{"compound": "thermal ALD of NiAl on Al-terminated NiAl(100) from Ni(tmeda)Cl2, then AlH3(N(CH3)3)", "system": "doses: 10 Pa for 2 s then 100 Pa for 10 s, with 5 s purges, tmeda: tetramethylethylenediamine", "method": "a mean-field microkinetic model on RPBE//rev-vdW-DF2 (worse than guessing on published processes)", "remark": "this model missed its lab check; growth from the precursor alone may be false; the precursor already loosens a ligand as it lands; the model has no sink for the precursor's carbon, so any that stays limits growth; the precursor may be bound too weakly, as this method favours another spin; saturation is unsure, as dense layers rebuild the surface; the cycles deposit an excess of the co-reactant's metal, off the film's composition; the amount may depend on the film's assumed reach; the co-reactant alone keeps depositing its own metal", "net Al atom uptake per ALD cycle at 100 °C [atoms/nm²]": 870, "net Ni atom uptake per ALD cycle at 100 °C [atoms/nm²]": 23}
{"compound": "thermal ALD of CuAl on Al/Cu-terminated η2-CuAl(001) (axes b < c < a) from [Cu(iPr-amd)]2, then AlH3(N(CH3)3)", "system": "doses: 10 Pa for 2 s then 100 Pa for 10 s, with 5 s purges, iPr-amd: N,N'-diisopropylacetamidinate", "method": "a mean-field microkinetic model on rev-vdW-DF2 (worse than guessing on published processes)", "remark": "this model missed its lab check; growth from the precursor alone may be false; the precursor already loosens a ligand as it lands; the model has no sink for the precursor's carbon, so any that stays limits growth; the cycles deposit an excess of the co-reactant's metal, off the film's composition; the co-reactant alone keeps depositing its own metal", "net Al atom uptake per ALD cycle at 100 °C [atoms/nm²]": 680, "net Cu atom uptake per ALD cycle at 100 °C [atoms/nm²]": 2.0}